Calculated properties

N4Si2Zr in Pbam by r2SCAN meta-GGA -> ρ 4.58 g/cm^3, energy relative to competing phases 287 meV per atom, cohesive energy (E_coh) 6.05 eV atom⁻¹
β-MoSi2 in P6222 by derived from r²SCAN and from AFQMC on cohesion (with the RPA's size correction) -> cohesive energy per unit volume (AFQMC) 0.446 eV/Å³
MnS in Ibam by HSE06 hybrid DFT -> calculated VBM–CBM gap 3.0 eV
BeSe3Ti in Cmcm by r²SCAN+rVV10 -> formation energy -1.0 eV atom⁻¹
HfNi3O5 in Cmcm by r²SCAN+U -> formation energy -2.0 eV atom⁻¹
CO6Zr2 in C2/m by r²SCAN+rVV10 -> ρ 4.20 g/cm^3, energy relative to competing phases 123 meV per atom, cohesive energy (E_coh) 6.96 eV atom⁻¹
Co2MgO3 in P-3m1 by r²SCAN+U -> maximum atomic magnetic moment μ_max 2.60 Bohr magnetons, saturation magnetization 0.00 T, magnetic energy difference ΔE = E_other − EFM (lowest-energy other order) -37 meV per magnetic atom
W4Al in I4/m by r2SCAN meta-GGA -> shear modulus 134 GPa, Young's modulus E 345 GPa
O5Sr3Zr in P-4n2 by r2SCAN meta-GGA -> total magnetic moment per atom 0.0 Bohr magnetons per atom
CdI6In4 in P4/mnc by HSEsol -> formation energy -0.5 eV atom⁻¹
MnRu2Se5 in P2_1 by r²SCAN+rVV10 -> formation energy -0.6 eV atom⁻¹
Ag2O3Si in Cmc2_1 by r2SCAN meta-GGA -> ρ 6.02 g/cm^3, energy relative to competing phases 48 meV per atom; vs experiment: Ag2O3Si (orthorhombic, P212121): density 6070 kg/m³
ScGaTiO5 in P212121, no spin by r²SCAN+U -> formation energy -3.1 eV atom⁻¹
B2Fe2IrMn in I4_1md, (001) facet by r2SCAN meta-GGA -> surface formation energy 2.6 J m-2
FeGaO3 in P6_3/mmc, (21-30) facet by r²SCAN+U -> surface formation energy 1.1 J m-2
BaCo2C2 in P4/mbm by r2SCAN meta-GGA -> V/N 17 Å^3/atom
Pt3Se2 in Pnnm by r²SCAN+rVV10 -> V/N 18 Å^3/atom
K3MnGa2O6(OH)4 in P1 by r2SCAN meta-GGA -> formation energy -1.6 eV atom⁻¹
HTi2V3 in I-4m2, (103) facet by r2SCAN meta-GGA -> surface formation energy 2.1 J m-2
InSe in I4/m by r²SCAN+rVV10 -> total magnetic moment per atom 0.0 Bohr magnetons per atom
O5RuTa in Cc by r²SCAN+rVV10 -> ρ 7.66 g/cm^3, energy relative to competing phases 37 meV per atom, cohesive energy (E_coh) 6.25 eV atom⁻¹
GeIrMn in P-62m by r²SCAN+rVV10 -> maximum atomic magnetic moment μ_max 3.91 Bohr magnetons, saturation magnetization 1.05 T, abs(P(EF)) 18 %, magnetic energy difference ΔE = E_other − EFM (lowest-energy other order) 42 meV per magnetic atom
CsS in Cm by r2SCAN meta-GGA -> ρ 3.05 g/cm^3, cohesive energy (E_coh) 2.88 eV atom⁻¹; vs experiment: CsS (Immm): density 3.83 g/cm³
Cr2Zn in P-3m1, (10-10) surface by r2SCAN meta-GGA -> surface formation energy 1.9 J m-2
O6RuSi in Cm by r²SCAN+rVV10 -> ρ 3.59 g/cm^3, energy relative to competing phases 68 meV per atom, cohesive energy (E_coh) 5.14 eV atom⁻¹
Co3GaMn2 in Cmmm by r2SCAN meta-GGA -> total magnetic moment per atom 0.0 Bohr magnetons per atom
Cl7SbZn in P2_1 by r²SCAN+rVV10 -> ρ 3.09 g/cm^3, energy relative to competing phases 42 meV per atom, cohesive energy (E_coh) 2.56 eV atom⁻¹
O2Sc2Se in P-3m1 by r²SCAN+rVV10 -> V/N 14 Å^3/atom
Ba3O5Zn2 in Fmm2 by r2SCAN meta-GGA -> formation energy -2.4 eV atom⁻¹
HfNiS3 in R-3 by r²SCAN+rVV10 -> V/N 18 Å^3/atom
Bi4Ni6O19 in I23 by r2SCAN meta-GGA -> maximum atomic magnetic moment μ_max 0.27 Bohr magnetons, saturation magnetization 0.07 T, abs(P(EF)) 61 %, magnetic energy difference ΔE = E_other − EFM (lowest-energy other order) 19.9 meV per magnetic atom
B11Ga10 in P1 by the learned potential PET-MAD, at its own relaxed structure and not DFT's -> MLIP-relaxed volume 13.32 Å^3/atom, E_f (MLIP energies, MLIP-relaxed geometries) 0.244 eV atom⁻¹, MLIP energy above competing phases (MLIP-relaxed structures) 244 meV per atom